When gaseous As(iPr)Cl2 (name: dichloro(isopropyl)arsine) is calculated with ωB97M-V//ωB97X-D3(BJ), the vertical ionization energy is 9.49 eV. We ran r2SCAN+rVV10 on HfO2:V,N (antipolar Pbca, V = 3.12% of cations, N = 1.56% of anions) (zero pressure, one Hf31VO63N SQS) and found that its mean Bader charge of V is 2.17 e, its mean Bader charge of Hf is 2.73 e, its mean Bader charge of O is -1.36 e and its mean Bader charge of N is -1.16 e. We ran r2SCAN+rVV10 on a van der Waals stack of 3 WS2 monolayers in an AbA–CaC–AbA arrangement (stacking sequence read from the bottom up, capital letters denote anions) (remark: not checked against measurements) and found that its computed band gap is 1.38 eV. We ran r2SCAN+rVV10 on the reaction HfCp(NMe2)3 → Hf(C5H5)(NMe2)2* + NMe2* (HfCp(NMe2)3 = (cyclopentadienyl)tris(dimethylamido)hafnium) at a full inhibitor layer of 3-hexyne (bound by hexyne → C6H9* + ½ H2; 3.2 per nm²), less one molecule per cell, on clean Ru(0001) (surface cell area 1.57 nm²) (remark: not checked against measurements) and found that its transition-state energy (relative to the separated reactants) is 1.84 eV, its activation barrier (from the adsorbed state) is 2.61 eV, its shift of the transition-state energy by the inhibitor (inhibited less uninhibited surface, each at its best site) is 4.32 eV and its reaction energy (from the separated reactants to the adsorbed products) is 0.81 eV. We ran RPBE//rev-vdW-DF2 on SiF2 adsorbed on Si-terminated C54-TiSi2(111) (remark: the same calculation in rev-vdW-DF2 missed its lab check) and found that its adsorption energy (negative if bound) is -1.22 eV and its formation energy (against HF(g), SiH4(g) and H2(g)) is -2.10 eV. We ran r2SCAN-D4/SMD//B3LYP-D4 on aqueous-phase scission of the silicon–nitrogen bond in Si(OH)3-NHBH2 (a molecular model for SiBN) by the HF2⁻ ion (3 added explicit waters, c(etchant) = 1 mol/L, along the associative path) (remark: this method missed its lab check; ωB97M-V's Si-N barriers are far below those from measured etch rates) and found that its Gibbs energy barrier at 25 °C (largest rise from the reactants or any minimum reached first) is 65.6 kJ/mol and its log10 of the Eyring rate per bond in s⁻¹ (25 °C, 1 mol/L of etchant) is 1.3. We ran transition-state theory on HSE06-D3(BJ)//r2SCAN+rVV10 on the reaction O-H* + Ru(cymene)(chd) → O-Ru(chd)(cymene·H)* (Ru(cymene)(chd) = (1,3-cyclohexadiene)(p-cymene)ruthenium) at a full inhibitor layer of (dimethylamino)trimethylsilane (bound by SiMe3(NMe2) + H* → SiC3H9* + C2H7N; 2.8 per nm²) on amorphous SiO2 film surface with an areal OH density of 4.1/nm² (1.45 nm² periodic slab, gas held at 10 Pa) (remark: not checked against measurements; from a constrained structure, not a true saddle; includes a rearrangement of the surface; one patch of a glass that a learned potential made; the slab has a lower form; with estimated vibrations) and found that its log10 of the rate constant of the reaction from the adsorbed state in s⁻¹ (250 °C) is -34.1. We ran r2SCAN+rVV10//rev-vdW-DF2 on the reaction C2H4* → CH2CH* + H* on Si-terminated tetragonal MoSi2(112) (remark: not checked against measurements) and found that its reaction energy (each species adsorbed separately) is 0.21 eV.